DFT results

The reaction HfCp(NMe2)3 → C11H22HfN3* + H* (by C-H scission; HfCp(NMe2)3 = (cyclopentadienyl)tris(dimethylamido)hafnium) at a full inhibitor layer of pyrrole (bound by pyrrole → C4H4N* + ½ H2; 4.0 per nm²), less one molecule per cell, on clean Cu(111) (1.48 nm² surface unit cell, gas-phase pressure of 10 Pa) was studied in transition-state theory on r2SCAN+rVV10 (remark: not checked against measurements; a product has no bond to the surface, and might desorb; with estimated vibrations), where its log10 of the rate constant of the reverse reaction in s⁻¹ at 250 °C equals 10.9.
The reaction toluidine → toluidine* (which only swaps a proton with the surface; toluidine = p-toluidine) on amorphous HfO2 with 6.7 OH per nm² (1.19 nm² cell, gas at 10 Pa) was studied in transition-state theory on r2SCAN+rVV10 (remark: this method missed its lab check on sticking probabilities; one patch of a glass that a learned potential made; other bonds change too; the step only swaps a proton, and leaves the molecule whole), where its log10 of the rate constant of the reverse reaction in s⁻¹ at 250 °C equals 2.1.